First-principles data

pristine W(100), one impact of a neutral 25 eV He atom, incident along the normal, on a line that passes 1.86 Å from W at the top and 1.99 Å from W at the top, slab at 0 K | RPBE molecular dynamics (remark: not checked against measurements; the slab relaxed to another structure in this functional; one trajectory, not a mean) | number of the slab's bonds left broken: 0.00
clean Cu(111) dosed with 9.1 Cl atoms per nm², one impact of a neutral 15 eV Ar atom, incident along the normal, aimed at a point 0.1 Å from the middle of the widest gap between the top atoms, on a line that passes 0.09 Å from Cu 0.5 Å below the top and 1.39 Å from Cu 2.5 Å below the top, slab at 0 K | r2SCAN molecular dynamics (remark: not checked against measurements; the adsorbed layer starts crowded, so much of this may come from its strain's release; one trajectory, not a mean) | number of the slab's bonds left broken: 0.00
reconstructed amorphous Al2O3 with F, one impact of a neutral 50 eV Ar atom, incident along the normal, on a line that passes 0.41 Å from Al 1.6 Å below the top and 1.94 Å from O 0.8 Å below the top, slab at 0 K | r2SCAN molecular dynamics (remark: not checked against measurements; one trajectory, not a mean; a learned potential made the glass) | number of the slab's bonds left broken: 0.00